First-principles data

* MgTi5Ni6 [C2/m], neutral antisite Mg on the Ti sublattice (site 3 of 3), vs. pure elements, 24 atoms/cell: r2SCAN meta-GGA formation energy -0.12 eV
* ZrTiSe3Te [Pm], neutral Te-on-Se antisite (site 4 of 6), 24-atom cell, from the pure elements: HSE06+D3(BJ) (remark: doubtful: it includes the strain energy of another functional's geometry) formation energy 0.65 eV
* Ba3Ru2BiO9 [P-3m1], neutral O vacancy (next to 2 Ru), 30-atom cell, from the pure elements: HSE06 hybrid DFT (remark: doubtful: it includes the strain energy of another functional's geometry) formation energy 2.72 eV
* Fe4NiPt3 [I4/mmm]: DFT (PBEsol) density of states within about 0.4 eV of the Fermi level 0.802 states/eV per atom, spin polarisation near the Fermi level -30.26 %, highest zone-centre vibration of the computed cell 266.0 cm⁻¹, largest spin moment on one atom 2.762 μB, magnetocrystalline anisotropy (positive for an easy axis) 0.944 meV/atom, magnetocrystalline anisotropy per volume (positive for an easy axis) 11.80 MJ/m³
* Pb8Se3S5 [P2/m]: DFT (PBEsol) calculated band gap 0.15 eV
* (11-20) Hg3ZnTe4 surface [R3m], 4.5 Å thick film: DFT (PBEsol) surface energy 0.16 J/m²
* Ba3In4Ge2 [C2/m], (010) surface, 4.8 Å film: DFT (PBEsol) work function 2.71 eV
* Hf2Ni4ZnGa [P-3m1]: r²SCAN+rVV10 density of states within about 0.2 eV of the Fermi level 0.623 states/eV per atom
* (001) Ba2TaS2Se2 surface [I4/mmm], 16.1 Å thick film: DFT (PBEsol) work function 3.35 eV
* La2Ni3IrGe4 [P-4m2], Co substituting for Ni (5-fold site), 1 in 12: DFT (PBEsol) lattice constant a 4.145 Å, lattice constant c 9.882 Å, mean distance from the doped site to its 5 nearest neighbours 2.379 Å, change in volume per atom -0.089 %
* Ru2Ge3 [P-4c2], Ag substituting for Ru (site 1 of 3), x_Ag = 6.25%: HSE06 hybrid DFT calculated gap between filled and empty levels 0.000 eV
* RhNiSi2 [P4mm], Cu substituting for Ni, 1 in 8: HSE06 hybrid DFT substitution energy 0.73 eV
* Sc3S2 [R-3m]: HSE06 hybrid DFT density of states within about 0.2 eV of the Fermi level 0.594 states/eV per atom
* YCu4Ga8 [C2/m], neutral vacant Ga site (site 3 of 4), 26-atom supercell: r2SCAN meta-GGA mean outward shift of the defect site's first shell of neighbours -0.127 Å, largest shift of a host atom 0.355 Å
* Ti2WB2 [P4/mbm]: DFT (PBEsol) (remark: without LO-TO splitting) highest zone-center phonon frequency 675 cm⁻¹
* TaMoAs2 [P-3m1]: HSE06 hybrid DFT (remark: doubtful: it includes the strain energy of another functional's geometry) formation energy -0.42 eV per atom
* Ir2ZnAl [P4/mmm]: HSE12 density of states within about 0.4 eV of the Fermi level 0.176 states/eV per atom
* Sn3GeO8 [Cm], neutral Ge interstitial, 36-atom supercell: rVV10 (remark: doubtful: a label or description may not fit the structure that was computed) net spin moment of the cell 0.001 μB, largest spin moment on one atom 0.001 μB
* LaIn3Bi2 [C2/c], (001) surface, 18.4 Å film: HSE06 hybrid DFT (remark: doubtful: it includes the strain energy of another functional's geometry) surface energy 0.30 J/m²
* YZrMo4 [F-43m]: HSE06 hybrid DFT density of states within about 0.4 eV of the Fermi level 0.740 states/eV per atom
* (11-20) Ba2AuN surface [R3m], 7.9 Å thick film: r²SCAN+D4 calculated band gap 1.00 eV
* ScAsS [P4/nmm], (100) surface, 5.5 Å film: PET-OMat-S (machine-learned potential) surface energy 1.08 J/m²
* Pd3AuTe8 [C2/m], neutral vacant Pd site (site 2 of 2), vs. pure elements, 36 atoms/cell: DFT (PBEsol) formation energy 1.62 eV
* Zr4PdAg [P4/mmm], neutral Pd-on-Zr antisite (13-fold site), 24-atom cell: SCAN+rVV10 density of states within about 0.4 eV of the Fermi level 0.761 states/eV per atom
* Li2CaBr4 [C2/m]: r2SCAN meta-GGA hole mass (harmonic mean over directions) 1.143 m_e
* kesterite Cu2ZnGeS4 [I-4], Se substituting for Cu (site 2 of 2), 1 in 8: SevenNet-l3i5 (machine-learned potential) (remark: doubtful: the cells may differ in a second way, such as a distortion that only some of them made, so their differences needn't come from the stated change) substitution energy 2.11 eV
* Hf3Cu2Zn3 [P-62m], Ag substituting for Cu, 1 in every 6 substituted: DFT (PBEsol) substitution energy 0.70 eV
* (101) Lu2MoO6 surface [I-42m], 3.9 Å thick film: HISS electron affinity 2.56 eV
* Ca3SiO [Imma], Zr substituting for Ca (10-fold site), 1 in every 18 substituted: GAM (remark: doubtful: the moment doesn't fit the electron count, so bands are partly filled on this k-mesh) net spin moment of the cell 0.543 μB, largest spin moment on one atom 0.251 μB
* Mg2PtSn [P63/mmc], (0001) surface, 12.6 Å film: AM05 work function 2.10 eV
* LiVN2 [I-42d]: HSE06 hybrid DFT calculated widest gap near the Fermi level 2.269 eV, calculated gap between filled and empty levels 2.269 eV
* ScAu3O6 [P-1], Pb substituting for Au (site 2 of 3), x_Pb = 11.1%: r2SCAN meta-GGA lattice constant a 4.391 Å, lattice constant b 5.843 Å, lattice constant c 5.801 Å, mean distance from the doped site to its 4 nearest neighbours 2.206 Å, change in volume per atom 2.210 %